Task: estimate the HSE06 result for a (010) slab of monoclinic CsZnAs in No. 12 (10.4 Å slab).
Answer: surface energy γ 0.43 J/m^2

Q: What does PBEsol give for the (001) surface of SiN2 in Pa-3 (11.1 Å film)?
A: The surface energy γ is 2.53 J/m^2.

Task: estimate the LDA+U result for the (100) surface of TmCo2Ge2 in I4/mmm (3.9 Å film) (remark: doubtful: it includes the strain energy of another functional's geometry).
Answer: surface energy γ 1.74 J/m^2

Task: estimate the rev-vdW-DF2 result for a (101) slab of tetragonal ScTa4Fe5 in No. 123 (8.9 Å slab) (remark: doubtful: it includes the strain energy of another functional's geometry).
Answer: surface energy γ 3.12 J/m^2

Task: estimate the r2SCAN result for a (11-20) slab of hexagonal SrCuBi in No. 187 (4.5 Å slab).
Answer: surface energy γ 0.70 J/m^2

Q: What does HSE06 give for a (110) slab of cubic VIrCuGa in No. 216 (6.3 Å slab) (remark: doubtful: it includes the strain energy of another functional's geometry)?
A: The surface energy γ is 2.03 J/m^2.

Task: estimate the r2SCAN result for a (110) slab of tetragonal Ti5Mn4Cu in No. 123 (6.3 Å slab) (remark: doubtful).
Answer: surface energy γ 1.93 J/m^2

Q: What does HISS+SOC give for a (100) slab of tetragonal BaAl2S4 in No. 125 (3.8 Å slab) (remark: doubtful: it includes the strain energy of another functional's geometry)?
A: The surface energy γ is 0.27 J/m^2.

Task: estimate the HSE06 result for a (100) slab of monoclinic AuSnAs in No. 5 (13.3 Å slab) (remark: doubtful: it includes the strain energy of another functional's geometry).
Answer: surface energy γ 0.53 J/m^2

Q: What does r2SCAN give for the (100) surface of CsK4H5 in C2/m (11.7 Å film)?
A: The surface energy γ is 0.32 J/m^2.

Q: What does r2SCAN give for a (100) slab of orthorhombic Mg3Ag3Zn2 in No. 71 (8.3 Å slab)?
A: The surface energy γ is 1.04 J/m^2.

Task: estimate the r2SCAN result for a (110) slab of monoclinic Ba2Zr3O8 in No. 12 (11.5 Å slab).
Answer: surface energy γ 0.89 J/m^2